DFT results

Al3Sb2As (space group #8) / DFT-r2SCAN / electron band mass: 0.14 m₀
CdMg2S2Se (space group #44) / DFT-PBEsol / electron band mass: 0.20 m₀
Ag2HgSiS4 (space group #31) / TASK / electron band mass: 0.29 m₀
ZnGeAsSb (space group #9) / DFT-HSE06 / electron band mass: 0.04 m₀
Ba3In2As3P (space group #5) / r²SCAN+D4 / electron band mass: 0.23 m₀
CsAuCdSe2 (space group #67) / PBEsol+D3 / electron band mass: 0.28 m₀
Y2PbSnO6 (space group R-3) / DFT-PBEsol (remark: doubtful) / electron band mass: 1.15 m₀
YSc2InN4 (space group Pmmm) / WC / electron band mass: 0.27 m₀
Pb3PtS7Te (space group #160) / MS-PBEl / electron band mass: 0.82 m₀
Bi2S2Se (space group #166) / rVV10 / electron band mass: 0.16 m₀
Lu2ZrO5 (space group #15) / DFT-r2SCAN / electron band mass: 2.06 m₀
Zn2ScAl3O8 (space group #166) / r²SCAN+D3(BJ)-ATM / electron band mass: 0.38 m₀
PbCd2SSe2 (space group #156) / DFT-r2SCAN / electron band mass: 0.21 m₀
Rb2ZrCl2Br4 (space group #12) / DFT-PBEsol (remark: doubtful) / electron band mass: 1.80 m₀
Li4NCl (space group #166), (0001) in-plane biaxial strain of +1%, no out-of-plane cell relaxation / GLLB-SC (remark: doubtful) / electron band mass: 0.46 m₀
PbZn4S2Se3 (space group #160) / DFT-PBEsol / electron band mass: 0.94 m₀
Ga2TaNbO8 (space group #3) / AM05 (remark: doubtful) / electron band mass: 1.15 m₀
Cs3Ag2I (space group #123) / DFT-r2SCAN / electron band mass: 0.36 m₀
ZnSiN2 (space group #156) / DFT (LDA) / electron band mass: 0.27 m₀
Ga3AlNP3 (space group #25) / DFT-PBEsol / electron band mass: 0.15 m₀
Mg2CdZnO4 (space group #115) / DFT-r2SCAN / electron band mass: 0.29 m₀
BaSI (space group #71) / DFT (LDA) / electron band mass: 0.79 m₀
Hf2ZrSe4S2 (space group #8) / mBEEF / electron band mass: 0.59 m₀
TlNbO4 (space group #13) / WC / electron band mass: 0.88 m₀
Ba3STe2 (space group #139) / DFT-r2SCAN (remark: doubtful) / electron band mass: 0.40 m₀
Sn2PtSeS5 (space group Cm) / rVV10 / electron band mass: 0.49 m₀
LiYTe2 (space group I41/amd) / WC / electron band mass: 0.31 m₀
GaTaO4 (space group #65) / vdW-DF2 / electron band mass: 0.55 m₀
Ga2AlPAs2 (space group #44) / PBEsol+D3(BJ) / electron band mass: 0.09 m₀
Ba4SbICl4 (space group #8) / DFT-PBEsol / electron band mass: 0.78 m₀
PtPbF6 (space group #148) / DFT-r2SCAN / electron band mass: 1.21 m₀
NaLi3Sr2Se4 (space group Cm) / r²SCAN+rVV10 (remark: doubtful) / electron band mass: 0.63 m₀